According to r²SCAN, an O atom (neighbours Zn at 2.10 Å (which has 4 O), In at 2.15 Å (5 O), In at 2.16 Å (3 O), In at 2.36 Å (6 O); 2.87 Å from the defect) at an O vacancy (charge +1; the missing O was bonded to 2 In and 1 Zn; nearest metals In at 2.0 Å, In at 2.5 Å, Zn at 2.7 Å, Ga at 3.3 Å and In at 3.6 Å) in amorphous InGaZnO4 of low density (4.75 g/cm³) (remark: a learned potential made the glass; this form is never the stable one in HSE06) has a s-orbital spin population in the atom's PAW sphere of 0.006 electrons and a p component of the local spin magnetization in the PAW sphere of 0.069 electrons.